| crystal | space group | functional | remark | K_0 [GPa] |
|---|---|---|---|---|
| La3Y3P2S4 | Cm | PET-MAD-S 1.6 (machine-learned potential) | - | 76 |
| ScBi3S6 | R-3 | PBEsol | - | 59 |
| V10Ge7 | P-31m | PBEsol | - | 185 |
| VNi12Ga3 | P4/mmm | r2SCAN | doubtful | 213 |
| CaRuO3 | P6322 | r2SCAN | - | 119 |
| ScPtSn | P63mc | MACE-MPA-0 (machine-learned potential) | - | 90 |
| CsICl6 | R-3m | PET-OMat-S (machine-learned potential) | - | 5 |
| Zn3SiGe2P6 | C2 | PBEsol | - | 87 |
| BaSrFe2Rh2P4 | C222 | PBEsol | - | 99 |
| TaNbCr2Mo8 | C2/m | PET-OMat-S (machine-learned potential) | - | 232 |
| LaYPd2In4 | Amm2 | MACE-MPA-0 (machine-learned potential) | - | 75 |
| TiMo2 | I4/mmm | EAM (force field) | - | 201 |
| Y2Pd6In | P-3m1 | PBEsol | - | 127 |
| YRu2GeC | Cmcm | MACE-MPA-0 (machine-learned potential) | - | 165 |
| Sc5Bi4Te | I4/m | MACE-MPA-0 (machine-learned potential) | - | 60 |
| TiMoW4PtAl | Pm | MACE-MPA-0 (machine-learned potential) | - | 279 |
| Ag4Sn | I4/m | PET-MAD-S 1.6 (machine-learned potential) | - | 76 |
| Ag3Cu2 | P4mm | PET-MAD-S 1.6 (machine-learned potential) | - | 101 |
| Au7Ag5 | C2/m | PET-OMAD-S (machine-learned potential) | - | 136 |
| Ca3PdAl3Ge2 | P-62m | HSE06 | - | 70 |
| AgCu2GaS4 | Pmn21 | SevenNet-0 (machine-learned potential) | - | 69 |
| Mn12Ge2SnSi | Fm-3 | PBEsol | - | 226 |
| Ta2NbVO10 | Pm | PET-OMAD-S (machine-learned potential) | - | 63 |
| MgZnSi2Sb2As2 | C2 | r2SCAN | - | 59 |
| Ba3NF3 | P21/m | PBEsol | - | 47 |
| Ag4Al | I4/m | PBEsol | - | 118 |
| MgCu2SnSe4 | P-42m | HSE06 | - | 56 |
| HfLiAu3Hg | Cm | r2SCAN | - | 85 |
| Pd5Te | Cmmm | PBEsol | - | 179 |
| Sr6AlGa3As8 | P1 | PET-OMAD-S+D3(BJ) (machine-learned potential) | - | 50 |
| Pd5Ag4 | I4/mmm | PBEsol | - | 162 |
| Ba5CaMg4 | P4/mmm | PBEsol | - | 16 |